First-principles data

At the r2SCAN+rVV10 level, the o-ZrO2(101) surface (polar Pca21 phase) (polar axis c, with water at a chemical potential of -1.0 eV from a free molecule's energy at 0 K, lowest termination found, mean of both sides, with H⁺ taken off on the polarization's positive face and H⁺ added on its negative one) (remark: not checked against measurements) shows a water coverage of 8.1 H2O per nm².
According to r2SCAN+rVV10, the (110) facet of monoclinic Hf0.5Zr0.5O2 (space group P21/c) (with water at a chemical potential of -1.5 eV from a free molecule's energy at 0 K, lowest termination found) (remark: not checked against measurements) has a water coverage of 5.2 H2O per nm².